Calculated properties

We ran hybrid DFT (HSE06) on MgCdZnSe3 in #1 (remark: doubtful: it includes the strain energy of another functional's geometry) and found that its ΔE_mix vs. Cc Mg2ZnSe3 and Cc Cd2ZnSe3 is -0.225 meV atom⁻¹.